{"formula": "CdZn4O5", "sg": "R3m", "xc": "DFT-r2SCAN", "remark": "without LO-TO splitting", "highest phonon wavenumber at q = 0 (without LO–TO splitting) [cm⁻¹]": 586}
{"formula": "HfWS₂Se₂", "sg": "C2/m, #12", "xc": "r2SCAN+rVV10", "remark": "without LO-TO splitting", "highest phonon wavenumber at q = 0 (without LO–TO splitting) [cm⁻¹]": 334}
{"formula": "VWCo₂Sb₂", "sg": "P-4m2, #115", "xc": "DFT-r2SCAN", "average DOS within approximately ±0.2 eV of the Fermi level [states/eV per atom]": 0.649, "electron spin polarization in an energy window around EF [%]": 92.83, "maximum spin magnetic moment on a single atom [μ_B]": 2.357}
{"formula": "SrPtAs", "sg": "Fdd2", "xc": "WC", "average DOS within approximately ±0.4 eV of the Fermi level [states/eV per atom]": 0.418}
{"formula": "BAl₂PAs₂", "sg": "I-4m2, #119", "xc": "r2SCAN+D3(BJ)", "direction-averaged hole mass mh (harmonic mean) [mₑ]": 0.281}
{"formula": "CaCd₂Zn₂S₅", "sg": "R3m, #160", "xc": "DFT (LDA)", "direction-averaged hole mass mh (harmonic mean) [mₑ]": 0.445}
{"formula": "Zr₂PtS₆", "sg": "P-3m1, #164", "xc": "rVV10", "elastic stiffness constant C13 [GPa]": 15.37, "elastic stiffness constant C33 [GPa]": 42.19, "elastic stiffness constant C44 [GPa]": 13.03, "ν (Hill average)": 0.237}
{"formula": "InAl₂Ga₂PAs₄", "sg": "Cm, #8", "xc": "DFT-PBEsol", "direction-averaged hole mass mh (harmonic mean) [mₑ]": 0.157, "maximum zone-centre vibrational frequency of the computational cell [cm⁻¹]": 405.4, "formation energy referenced to the Cm phases of InAl₄PAs₄ and InGa₄PAs₄ [meV/atom]": 0.818}